DFT results

When Ca₄DyO₁₀B₃ [Cm] is calculated with DFT (r2SCAN) (remark: signs depend on the cell's orientation), the electronic contribution to the electro-optic coefficient r62 is -0.76 pm/V, the electronic contribution to the electro-optic coefficient r33 is 0.29 pm/V, the electronic contribution to the electro-optic coefficient r21 is -0.77 pm/V, the electronic contribution to the electro-optic coefficient r42 is -0.49 pm/V, the electronic contribution to the electro-optic coefficient r31 is 0.40 pm/V and the electronic contribution to the electro-optic coefficient r11 is 0.27 pm/V.
When La₄O₄S₃ [Amm2] is calculated with DFT (r2SCAN) (remark: signs depend on the cell's orientation), the electronic contribution to the electro-optic coefficient r13 is 0.71 pm/V, the electronic contribution to the electro-optic coefficient r33 is 0.46 pm/V, the electronic contribution to the electro-optic coefficient r51 is 0.98 pm/V, the electronic contribution to the electro-optic coefficient r23 is -0.06 pm/V and the electronic contribution to the electro-optic coefficient r42 is -0.06 pm/V.
We ran DFT (r2SCAN) on Ti₂Y₂O₇ [Cmc2₁] (remark: signs depend on the cell's orientation) and found that its electronic contribution to the electro-optic coefficient r33 is -1.27 pm/V, its electronic contribution to the electro-optic coefficient r51 is -1.24 pm/V, its electronic contribution to the electro-optic coefficient r13 is -1.19 pm/V, its electronic contribution to the electro-optic coefficient r42 is 0.30 pm/V and its electronic contribution to the electro-optic coefficient r23 is 0.30 pm/V.
When K2SrCdSb2 [Pmc21] is calculated with r2SCAN and r2SCAN+rVV10 (remark: signs depend on the cell's orientation), the electronic contribution to the electro-optic coefficient r23 is 2.27 pm/V, the electronic contribution to the electro-optic coefficient r42 is 1.80 pm/V, the electronic contribution to the electro-optic coefficient r51 is -0.60 pm/V, the electronic contribution to the electro-optic coefficient r33 is -3.63 pm/V and the electronic contribution to the electro-optic coefficient r13 is -0.58 pm/V.
We ran DFT (r2SCAN) on CrMg₃N₄ [Pmn2₁] (remark: signs depend on the cell's orientation) and found that its electronic contribution to the electro-optic coefficient r23 is -1.05 pm/V, its electronic contribution to the electro-optic coefficient r33 is 1.70 pm/V, its electronic contribution to the electro-optic coefficient r42 is -1.00 pm/V, its electronic contribution to the electro-optic coefficient r13 is -0.34 pm/V and its electronic contribution to the electro-optic coefficient r51 is -0.35 pm/V.
We ran r2SCAN and r2SCAN+rVV10 on Se2S [C2] (remark: signs depend on the cell's orientation) and found that its electronic contribution to the electro-optic coefficient r61 is -10.9 pm/V, its electronic contribution to the electro-optic coefficient r12 is -9.45 pm/V, its electronic contribution to the electro-optic coefficient r22 is 4.66 pm/V, its electronic contribution to the electro-optic coefficient r43 is -1.60 pm/V, its electronic contribution to the electro-optic coefficient r63 is -0.83 pm/V and its electronic contribution to the electro-optic coefficient r32 is -0.89 pm/V.
When LiC₅H₃O₂N₄·2H₂O [P1] is calculated with r2SCAN and r2SCAN+rVV10 (remark: signs depend on the cell's orientation), the electronic contribution to the electro-optic coefficient r11 is -0.39 pm/V, the electronic contribution to the electro-optic coefficient r43 is -0.42 pm/V, the electronic contribution to the electro-optic coefficient r22 is 0.27 pm/V, the electronic contribution to the electro-optic coefficient r62 is -0.34 pm/V, the electronic contribution to the electro-optic coefficient r41 is 0.33 pm/V and the electronic contribution to the electro-optic coefficient r32 is -0.39 pm/V.
When Bi12SiO20 [I23] is calculated with DFT (r2SCAN) (remark: signs depend on the cell's orientation), the electronic contribution to the electro-optic coefficient r41 is -0.18 pm/V.
We ran DFT (r2SCAN) on BiTiNbO6 [P1] (remark: signs depend on the cell's orientation) and found that its electronic contribution to the electro-optic coefficient r13 is -0.37 pm/V, its electronic contribution to the electro-optic coefficient r42 is -0.24 pm/V, its electronic contribution to the electro-optic coefficient r22 is 0.20 pm/V, its electronic contribution to the electro-optic coefficient r23 is -0.25 pm/V, its electronic contribution to the electro-optic coefficient r32 is 0.08 pm/V and its electronic contribution to the electro-optic coefficient r63 is 0.20 pm/V.
We ran DFT (r2SCAN) on GaDy₃O₆ [Cmc2₁] (remark: signs depend on the cell's orientation) and found that its electronic contribution to the electro-optic coefficient r33 is 0.45 pm/V, its electronic contribution to the electro-optic coefficient r23 is -0.22 pm/V, its electronic contribution to the electro-optic coefficient r51 is -0.28 pm/V, its electronic contribution to the electro-optic coefficient r13 is -0.29 pm/V and its electronic contribution to the electro-optic coefficient r42 is -0.22 pm/V.
We ran r2SCAN and r2SCAN+rVV10 on ZnInAlSe4 [I-4] (remark: signs depend on the cell's orientation) and found that its electronic contribution to the electro-optic coefficient r63 is -2.69 pm/V, its electronic contribution to the electro-optic coefficient r41 is -2.72 pm/V, its electronic contribution to the electro-optic coefficient r51 is 0.46 pm/V and its electronic contribution to the electro-optic coefficient r13 is 0.46 pm/V.
We ran DFT (r2SCAN) on Ag₃PO₄ [R3c] (remark: signs depend on the cell's orientation) and found that its electronic contribution to the electro-optic coefficient r13 is -0.11 pm/V, its electronic contribution to the electro-optic coefficient r22 is 0.05 pm/V, its electronic contribution to the electro-optic coefficient r51 is -0.11 pm/V and its electronic contribution to the electro-optic coefficient r33 is -0.92 pm/V.
We ran DFT (r2SCAN) on dravite (NaMg₃Al₆Si₆O₃₁B₃H₄) (remark: signs depend on the cell's orientation) and found that its electronic contribution to the electro-optic coefficient r33 is -0.32 pm/V, its electronic contribution to the electro-optic coefficient r22 is -0.18 pm/V, its electronic contribution to the electro-optic coefficient r13 is 0.03 pm/V and its electronic contribution to the electro-optic coefficient r51 is 0.03 pm/V.
We ran r2SCAN and r2SCAN+rVV10 on MgBa₂AsP [Cmc2₁] (remark: signs depend on the cell's orientation) and found that its electronic contribution to the electro-optic coefficient r33 is -1.73 pm/V, its electronic contribution to the electro-optic coefficient r23 is 0.43 pm/V, its electronic contribution to the electro-optic coefficient r42 is 0.39 pm/V, its electronic contribution to the electro-optic coefficient r13 is 0.85 pm/V and its electronic contribution to the electro-optic coefficient r51 is 0.83 pm/V.
When AgTbTe₂ [P4̄2₁m] is calculated with r2SCAN and r2SCAN+rVV10 (remark: signs depend on the cell's orientation), the electronic contribution to the electro-optic coefficient r41 is 0.12 pm/V and the electronic contribution to the electro-optic coefficient r63 is 0.11 pm/V.
When Sr4O(SeO3)Se2 [Pm] is calculated with DFT (r2SCAN) (remark: signs depend on the cell's orientation), the electronic contribution to the electro-optic coefficient r42 is -1.45 pm/V, the electronic contribution to the electro-optic coefficient r11 is -0.14 pm/V, the electronic contribution to the electro-optic coefficient r23 is -1.36 pm/V, the electronic contribution to the electro-optic coefficient r13 is 0.10 pm/V, the electronic contribution to the electro-optic coefficient r33 is -0.72 pm/V and the electronic contribution to the electro-optic coefficient r51 is 0.11 pm/V.